Calculated properties

Within r2SCAN+D3(BJ), In4TeSe2S (Cm) (-3% biaxial strain in the (100) plane) (remark: without LO-TO splitting) is found to have a highest phonon wavenumber at q = 0 (without LO–TO splitting) of 286 1/cm.
Within PET-OMat-S (machine-learned potential), VFe4 (I4/mmm) (remark: without LO-TO splitting) is found to have a highest phonon wavenumber at q = 0 (without LO–TO splitting) of 292 1/cm.
Within hybrid DFT (HSE06), Sr2Mg2CdAgSn4 (C222) is found to have a calculated bandgap of 0.0 eV.
Ti4TaMo3Al2 (P4mm) was studied in MACE-MPA-0 (machine-learned potential), where its lowest optical phonon frequency at Γ (imaginary shown as negative) equals 46.72 1/cm.